First-principles data

Crystal  Space group  Functional  Result  experiment
Nb2Ba5O10  Cmc21  HSE06 hybrid DFT  high-frequency relative permittivity 3.85; refractive index n 1.96; birefringence magnitude 0.054; below-gap reflectance 0.106; optical polarizability 33.9 Å³ per formula unit  -
La4N2Te3  Pnma  r2SCAN and r2SCAN+rVV10  high-frequency relative permittivity 7.96; ionic dielectric constant 11.9; refractive index n 2.82; birefringence magnitude 0.105; below-gap reflectance 0.227; optical polarizability 42.9 Å³ per formula unit  -
NaCl-type MgSe  -  r2SCAN meta-GGA  high-frequency relative permittivity 5.76; ionic dielectric constant 11.4; refractive index n 2.40; birefringence magnitude 0.000; below-gap reflectance 0.169; optical polarizability 6.00 Å³ per formula unit  electronic permittivity = 5.95 (rock-salt), refractive index = 2.44 (rock salt, at 589 nm)
orthorhombic CrAg2O4  -  HSE06 hybrid DFT  high-frequency relative permittivity 5.11; refractive index n 2.26; birefringence magnitude 0.075; below-gap reflectance 0.149; optical polarizability 13.2 Å³ per formula unit  -
Ti2NiO5  Cmcm  HSE06 hybrid DFT  high-frequency relative permittivity 4.81; refractive index n 2.19; birefringence magnitude 0.105; below-gap reflectance 0.140; optical polarizability 12.1 Å³ per formula unit  -
Ba2BN2F  Pnma  r2SCAN meta-GGA  high-frequency relative permittivity 3.63; ionic dielectric constant 9.25; refractive index n 1.91; birefringence magnitude 0.127; below-gap reflectance 0.097; optical polarizability 13.1 Å³ per formula unit  -
VNbSr2O6  C2/m  r2SCAN+U and HSE06  high-frequency relative permittivity 4.97; ionic dielectric constant 23.4; refractive index n 2.23; birefringence magnitude 0.026; below-gap reflectance 0.145; optical polarizability 16.9 Å³ per formula unit  -
SnTiO4  Cmmm  HSE06 hybrid DFT  high-frequency relative permittivity 4.78; refractive index n 2.19; birefringence magnitude 0.244; below-gap reflectance 0.139; optical polarizability 8.99 Å³ per formula unit  -
WMg2AgO6  P1  r2SCAN and HSE06  high-frequency relative permittivity 5.69; ionic dielectric constant 15.6; refractive index n 2.39; birefringence magnitude 0.615; below-gap reflectance 0.168; optical polarizability 16.6 Å³ per formula unit  -
SrAg2MnV2O8  C2/c  HSE06 hybrid DFT  high-frequency relative permittivity 4.21; refractive index n 2.05; birefringence magnitude 0.047; below-gap reflectance 0.119; optical polarizability 23.3 Å³ per formula unit  -
Al2MgSe4  I-4  r2SCAN and r2SCAN+rVV10  high-frequency relative permittivity 4.99; ionic dielectric constant 2.43; refractive index n 2.23; birefringence magnitude 0.033; below-gap reflectance 0.145; optical polarizability 24.0 Å³ per formula unit  -
Sc(HCO2)3  R-3c  r2SCAN and r2SCAN+rVV10  high-frequency relative permittivity 2.72; ionic dielectric constant 2.97; refractive index n 1.65; birefringence magnitude 0.274; below-gap reflectance 0.060; optical polarizability 12.2 Å³ per formula unit  -
SnMn2NiO6  P1  r2SCAN+U and HSE06  high-frequency relative permittivity 5.31; ionic dielectric constant 7.01; refractive index n 2.30; birefringence magnitude 0.194; below-gap reflectance 0.156; optical polarizability 15.1 Å³ per formula unit  -
PtOF2  Pca21  HSE06 hybrid DFT  high-frequency relative permittivity 4.63; refractive index n 2.15; birefringence magnitude 0.404; below-gap reflectance 0.134; optical polarizability 5.91 Å³ per formula unit  -
AgCuS  Pnma  HSE06 hybrid DFT  high-frequency relative permittivity 8.20; refractive index n 2.86; birefringence magnitude 0.248; below-gap reflectance 0.233; optical polarizability 9.00 Å³ per formula unit  -
karrooite (Ti2MgO5)  Cmcm  r2SCAN meta-GGA  high-frequency relative permittivity 4.70; ionic dielectric constant 18.7; refractive index n 2.17; birefringence magnitude 0.135; below-gap reflectance 0.136; optical polarizability 12.0 Å³ per formula unit  refractive index = 2.19 (at 589 nm, middle principal value)
ZrGe2O6  C2/c  HSE06 hybrid DFT  high-frequency relative permittivity 3.09; refractive index n 1.76; birefringence magnitude 0.057; below-gap reflectance 0.075; optical polarizability 12.5 Å³ per formula unit  -
Bi2Sr2O5  Ima2  HSE06 hybrid DFT  high-frequency relative permittivity 4.58; refractive index n 2.14; birefringence magnitude 0.057; below-gap reflectance 0.132; optical polarizability 20.9 Å³ per formula unit  -
Sr2CuSe2O6Cl2  P21/c  HSE06 hybrid DFT  high-frequency relative permittivity 3.34; refractive index n 1.83; birefringence magnitude 0.115; below-gap reflectance 0.086; optical polarizability 22.2 Å³ per formula unit  -
VNaSi2O6  C2/c  r2SCAN+U and HSE06  high-frequency relative permittivity 3.07; ionic dielectric constant 4.75; refractive index n 1.75; birefringence magnitude 0.054; below-gap reflectance 0.075; optical polarizability 10.4 Å³ per formula unit  -
Y4O4S3  Amm2  HSE06 hybrid DFT  high-frequency relative permittivity 5.17; refractive index n 2.27; birefringence magnitude 0.480; below-gap reflectance 0.151; optical polarizability 25.8 Å³ per formula unit  -
ZnInAlS4  I-4  r2SCAN meta-GGA  high-frequency relative permittivity 5.10; ionic dielectric constant 3.21; refractive index n 2.26; birefringence magnitude 0.014; below-gap reflectance 0.149; optical polarizability 21.9 Å³ per formula unit  -
Zn2SiO4  I-42m  r2SCAN meta-GGA  high-frequency relative permittivity 3.03; ionic dielectric constant 3.43; refractive index n 1.74; birefringence magnitude 0.011; below-gap reflectance 0.073; optical polarizability 8.29 Å³ per formula unit  Zn2SiO4 (willemite, R-3): refractive index = 1.691 (at 589 nm), size of the birefringence = 0.03 (at 589 nm)
BiBaO2F  P21/m  HSE06 hybrid DFT  high-frequency relative permittivity 3.19; refractive index n 1.78; birefringence magnitude 0.202; below-gap reflectance 0.079; optical polarizability 11.0 Å³ per formula unit  -